First-principles data

compound & space group & case & functional & remark & binding energy E$_b$ (positive values indicate an attractive interaction) [eV] \\
\hline
Cu (copper) & Fm$\bar{3}$m & Ti_Cu–S_Cu defect pair, separated by 4.54 Å, their lattice sites by 4.37 Å, 2 host atoms adjacent to both, 108-site supercell & PBEsol on rescaled r2SCAN geometries & the same calculation in r2SCAN missed its lab check on indium's pairs in Cu and Ag & 0.036 \\
Al (aluminum) & Fm$\bar{3}$m & interstitial N paired with Mo substituting for Al, 4.29 Å pair in a 108-site cell, 1 host atom common to both first shells, N–Al coordination number 4 & r2SCAN meta-GGA & not checked against measurements; the interaction reaches far, so further shells and periodic images may matter; may not be converged with the k-mesh & 0.112 \\